{"compound": "Si2H6 adsorbed on Ru/Si-terminated CsCl-type RuSi(110) precovered with 2.1 tmm per nm²", "system": "0.97 nm² cell, tmm: trimethylenemethane", "method": "rev-vdW-DF2", "remark": "an adsorbate has partly split; it may split as it lands", "shortest adsorbate-to-substrate Si–Ru bond distance [angstrom]": 2.38, "shortest adsorbate-to-substrate H–Ru bond distance [angstrom]": 1.69, "longest intra-adsorbate Si-H bond length [angstrom]": 1.80, "intramolecular Si–Si bond length of the adsorbed species [angstrom]": 2.88}